DFT results

At the r²SCAN level, TiNbC$_{2}$ (space group P4/mmm, no. 123) shows a density of states within about 0.4 eV of the Fermi level of 0.281 states/eV per atom.

At the AM05 level, RuCuAl$_{4}$ (space group P4/mmm, no. 123) shows a density of states within about 0.4 eV of the Fermi level of 0.370 states/eV per atom.

According to GFN1-xTB (tight binding), SnGe$_{7}$ (space group P$\bar{4}$3m, no. 215) has a density of states within about 0.4 eV of the Fermi level of 0.067 states/eV per atom.

According to LDA, Si$_{4}$CGe$_{3}$ (space group R3m, no. 160) has a density of states within about 0.4 eV of the Fermi level of 0.095 states/eV per atom.

According to vdW-DF-C09, InAl$_{3}$C$_{3}$ (space group P$\bar{6}$m2, no. 187) has a density of states within about 0.4 eV of the Fermi level of 0.258 states/eV per atom.

At the r²SCAN level, CoPtAl$_{2}$ (space group P4/mmm, no. 123) shows a density of states within about 0.4 eV of the Fermi level of 0.280 states/eV per atom, a spin polarisation near the Fermi level of 19.67 % and a largest spin moment on one atom of 1.043 μB.

According to r²SCAN, a neutral missing cadmium atom in CdAl$_{4}$ (space group R$\bar{3}$m, no. 166) (supercell size: 35 atoms) has a density of states within about 0.4 eV of the Fermi level of 0.354 states/eV per atom.

At the PBE+D3(BJ) level, tellurium-site phosphorus (PTe) (site 2 of 4) in NbWTe4 (space group Cm, No. 8) (1-in-24 replacement) shows a density of states within about 0.4 eV of the Fermi level of 0.485 states/eV per atom.